With r2SCAN on r2SCAN+rVV10 geometries, we obtain for an F atom (bonded to Mo; accepting an H bond from O; F-Mo 1.89 Å; one of 4 alike) of intact adsorbed MoF6 on amorphous Al2O3 with 7.2 OH per nm² (coverage 0.90 per nm²) (remark: one small patch, and a learned potential made the glass; the surface is metastable, as it has a lower form; includes a rearrangement of the slab; at best metastable, as a reacted form is lower; a bond of the surface opens) a Bader atomic charge q(F) in the electronic ground state of -0.62 e, a final-state partial charge on F from Bader analysis, including the charge of the core hole of 0.02 e, an adsorbate Bader electron gain in the core-hole state (overstates charge transfer) of 0.20 and a difference between the highest and lowest initial-state F 1s shifts of like atoms of 0.16 eV.